tetragonal CoSn4 (#125), +1% biaxial strain in the (001) plane by PBEsol+DMFT -> calculated band gap 0.00 eV
orthorhombic MnFePt2Ni4 (#25), +0.8% biaxial strain in the (001) plane by PBEsol+DMFT -> largest lasting moment of a d shell in the paramagnet 3.618 μB, largest instantaneous moment of a d shell 3.769 μB
CaZn2O3 (Immm), at 15 GPa by optB88-vdW -> volume 10.7 Å³/atom
rhombohedral Al2Co3 (#166) by r2SCAN -> density of states within about 0.2 eV of the Fermi level 0.693 states/eV per atom, spin polarisation near the Fermi level -58.67 %, largest spin moment on one atom 1.680 μB
HfNbSe2Te2 (C2/m), +0.5% biaxial strain in the (100) plane by rev-vdW-DF2 -> volume 25.8 Å³/atom
tetragonal TiCo2Ni (#119) by SevenNet-l3i5 (machine-learned potential) -> volume 11.6 Å³/atom
orthorhombic HgZn3S4 (#38), Imm2 order by HSE06 -> density 5.095 g/cm³, mean distance to the nearest neighbour 2.375 Å, lattice constant a 3.913 Å, lattice constant b 7.855 Å, lattice constant c 11.13 Å
Fe4Pt3Ni (Pmmm) by r²SCAN+rVV10 (remark: doubtful: it includes the strain energy of another functional's geometry) -> formation energy -0.28 eV/atom
Cs2YScTe4 (P-3m1) by SevenNet-l3i5 (machine-learned potential) -> elastic constant C44 13.18 GPa, Poisson's ratio (Hill average) 0.309, longitudinal speed of sound in a polycrystal 2.988 km/s, transverse speed of sound in a polycrystal 1.571 km/s, elastic Debye temperature 154.5 K
Mg2YTaO6 (R3) by PBEsol -> static dielectric constant 16.3
tetragonal Zn2InSb2 (#139) by PBEsol -> volume 23.7 Å³/atom
rhombohedral Au3NbS3Se (#160) by r2SCAN -> volume 26.2 Å³/atom